Calculated properties

transition-state theory on rev-vdW-DF2//r2SCAN+rVV10 run on bare TiN(100) surface, reaction Mo(CO)6 → Mo(CO)5* + CO* at a full inhibitor layer of pivalic acid (bound by tBuCOOH → C5H9O2* + ½ H2; 3.9 per nm²), surface cell area 1.78 nm², p = 10 Pa (remark: not checked against measurements; from a constrained structure, not a true saddle; its electronic state is in doubt; the final products' energy is unknown; the reference layer relaxed to a lower form; with estimated vibrations) finished: log10(r_net / s⁻¹) per site at 150 °C, competing reactions neglected = -72.1, log10(r_net / s⁻¹) per site at 250 °C, competing reactions neglected = -58.7, log10(r_net / s⁻¹) per site at 350 °C, competing reactions neglected = -49.6
transition-state theory on rev-vdW-DF2//r2SCAN+rVV10 run on amorphous HfO₂ with 6.7 OH/nm², trimethylgallium adsorbed on a full inhibitor layer of (dimethylamino)trimethylsilane (bound by SiMe3(NMe2) + H* → SiC3H9* + C2H7N; 2.5 per nm²), surface cell area 1.19 nm², p = 10 Pa (remark: not checked against measurements; one patch of a glass that a learned potential made; with estimated vibrations) finished: log10(equilibrium coverage) of the molecularly adsorbed species at 250 °C, as a fraction of sites and with reactions neglected = -12.6
transition-state theory on ωB97M-V//r2SCAN+rVV10 run on amorphous Al₂O₃ with 7.2 OH per nm² after the reaction O-H* + Mo(PhEt)2 → O-Mo(PhEt)(PhEt·H)*, reaction Mo(PhEt)(PhEt·H)* + H2 → Mo(PhEt·H)(H2)* + PhEt, surface cell area 2.22 nm², p = 10 Pa (remark: not checked against measurements; a lower path may exist; one patch of a glass that a learned potential made; the slab has a lower form; with estimated vibrations) finished: log k (base 10, k in s⁻¹) for the surface reaction from the adsorbed state at 250 °C = -1.5
transition-state theory on r2SCAN+rVV10 run on OCH₃-covered SiO₂(101) in the α-cristobalite phase with an areal density of 4.9 OCH₃/nm², reaction MoCl5 → MoCl4* + Cl* (opening one of the surface's Si-O bonds), surface cell area 1.63 nm², p = 10 Pa (remark: this method missed its lab check on sticking probabilities; a lower path may exist; with estimated vibrations) finished: log₁₀ of the Arrhenius prefactor for the surface reaction starting from the adsorbed state, in s⁻¹, at 250 °C = 11.5, log k (base 10, k in s⁻¹) for the surface reaction from the adsorbed state at 250 °C = -16.9